We ran r2SCAN+rVV10 on Br-substituted β-Si3N4(10-10) (4.5 N nm⁻² removed from the bare surface, 3 Br added per N removed) (1.32 nm² surface cell) (remark: a rebuilt layer, which a real surface needn't reach; from a provisional projection) and found that its mean Br-Si ICOHP for added bromine bonded to 1 Si is -6.89 eV and its avg. Br-Si bond order from ICOBI, added Br on 1 Si is 0.91.